r2SCAN gives tetragonal Mg1 Rh1 Sc2 in P4/mmm, no. 123 (remark: doubtful) a DOS within ~0.2 eV of EF of 0.717 states/eV per atom and a mean magnitude of the group velocity on the Fermi surface of 3.123 10⁵ m/s.
r2SCAN gives monoclinic K2 O9 Ti4 in C2/m, no. 12 (remark: doubtful) an orientationally averaged effective hole mass (harmonic average) of 5.036 mₑ.